Simulation summary

zincblende Si0.5Ge0.5, Pt_Si, an ordered alloy, net spin 2 μB at charge 0 and 1 μB at charge -1
functional: DD-r2SCAN
remark: the same atoms are lower as another defect; the spin is unsure; such values missed their lab check
vertical luminescence energy for conduction-band electron capture, initial defect charge 0: 0.32 eV
vertical excitation energy from the defect level to the CBM, initial charge state -1: 0.59 eV
vertical emission energy for radiative capture of a hole by the defect in charge state -1: 0.51 eV
E_opt (vertical), hole photoionization to the valence band from charge 0: 0.78 eV

bare anatase TiO2(101), reaction Ti* + CH3OH(g) → Ti(OCH3)* + H* (on O) at a top Ti atom (originally bonded to 5 O), 1.55 nm² cell
functional: HSE06-D3(BJ)//r2SCAN+rVV10
remark: not checked against measurements
ΔE of ligand uptake: -0.94 eV

gaseous AlBr3(PMe3), name: tribromo(trimethylphosphine)aluminium
functional: ωB97X-D3(BJ)
Hirshfeld charge on Al: 0.27 e
Hirshfeld charge per Br atom: -0.23 e
Hirshfeld charge on the trimethylphosphine ligand: 0.41 e

Nb substituting for one Ti atom at a depth of 1.0 Å in Si-terminated C54 TiSi2(111), axes a < b < c
functional: BEEF-vdW on rescaled rev-vdW-DF2 geometries
remark: the same calculation in rev-vdW-DF2 missed its lab check on pure metals; the clean surface is partly reconstructed
E_sub (Nb replacing Ti, solid Nb and Ti as references): 0.21 eV

stack of MoS2, MoS2 and WS2 (bottom to top) in AbA BcB AbA stacking, sites lettered from the bottom, anions in capitals, strained to a common lattice
functional: r2SCAN+rVV10
remark: not checked against measurements
interlayer electron transfer from layer 1 up to layer 2: 1.70 ×10¹² cm⁻²
interlayer electron transfer from layer 2 up to layer 3: -2.59 ×10¹² cm⁻²

amorphous Ta2O5 with 4.7 OH/nm², reaction aniline → NHPh* + H* (by N-H scission), 1.27 nm² cell
functional: ωB97M-V//r2SCAN+rVV10
remark: r2SCAN+rVV10 missed its lab check on barriers; one patch of a glass that a learned potential made; the slab has a lower form
E_TS − E_IS, with the adsorbed state as initial state (IS): 1.52 eV
transition-state level, with the zero of energy at the separated reactants: -0.07 eV

clean GaAs(110) surface, recoil ejection of As from the surface, kick along the outward normal to the As atom, which has 3 As-Ga bonds to the surface and is outermost, 1.35 nm² cell at 0 K, one trajectory after a recoil of 7.916 eV
functional: r2SCAN molecular dynamics
outward normal displacement of As at t = 13.18 fs: 0.58 angstrom
outward normal displacement of As at t = 24.25 fs: 1.03 angstrom
outward normal displacement of As at t = 39.73 fs: 1.56 angstrom
outward normal displacement of As at t = 58.73 fs: 2.07 angstrom
outward normal displacement of As at t = 81.86 fs: 2.56 angstrom
outward normal displacement of As at t = 109.38 fs: 3.01 angstrom

SiH3(NMe2) adsorbed on amorphous HfO2 with 6.7 OH per nm², coverage 0.84 per nm², intact
functional: RPA@PBEsol//r2SCAN+rVV10
remark: not checked against measurements; one small patch, and a learned potential made the glass
E_slab+ads − E_slab − E_ads,free: -0.83 eV

α-silicon nitride, Ag_Si, on the 6c site with 4 N neighbours at a mean 1.74 Å
functional: DD-RSH-CAM
upper limit of the stable charge-state range: 1 e
minimum stable charge q_min: -3 e

interstitial-type O defect near the boundary of non-crystalline HfO2 on non-crystalline In3GaZn2O8, 1.0 Å into the amorphous HfO2 from interface 1, bonded to 1 In + 2 O at charge +2, bonded to 1 Hf + 1 In + 1 Zn at charge -2
functional: hybrid DFT (HSE06)
remark: one site in one model; a metastable level; this method missed its lab check; includes rebonding
Franck–Condon (vertical) transition level from charge -1 to -2, above E_v of a-In3GaZn2O8: 2.82 eV
relaxation energy after the vertical transition from charge -1 to -2: 1.61 eV
Franck–Condon (vertical) transition level from charge -2 to -1, above E_v of a-In3GaZn2O8: -0.04 eV
relaxation energy after the vertical transition from charge -2 to -1: 1.25 eV
1D configuration coordinate offset ΔQ, charge states -1/-2: 5.8 amu^½ Å

Mo in Im-3m, Pd migration by the vacancy mechanism, path: the lowest for long-range travel, on Mo's site, paired with a vacancy of Mo
functional: DFT (r2SCAN)
remark: the same calculation in PBEsol missed its lab check
minimum eigenvalue of ΔP_ij = P_ij(saddle) − ⟨P_ij(ground state)⟩, averaged over orientations, P being the elastic dipole tensor (positive for expansion): -4.0 eV
middle eigenvalue of ΔP = P_saddle − ⟨P_ground state⟩, with ⟨ ⟩ the average over orientations (positive for lattice expansion): 1.8 eV
ΔP_max, largest principal elastic dipole of the transition state after subtracting the orientation-averaged ground-state dipole (positive for dilatation of the crystal): 4.1 eV

the aqueous cleavage of the Ge-O bond of Ge(OH)3-OSi(OH)3 (a cluster model of SiGe's oxide) by H2O2 (keeping its O-O bond), 3 further explicit waters, etchant at 1 mol/L, associative path
functional: ωB97M-V/C-PCM//B3LYP-D4
remark: this method missed its lab check; the change with temperature is unreliable
common logarithm of the transition-state theory (TST) rate per bond per second in 1 molar etchant at 80 °C: 3.3